First-principles data

1. isolated neutral Mg–Rh atom pair, lowest of the calculated electronic states: scalar-relativistic r²SCAN HOMO level at 1.8 Å separation -4.34 eV, HOMO level at 2 Å separation -4.04 eV, HOMO level at 2.2 Å separation -3.89 eV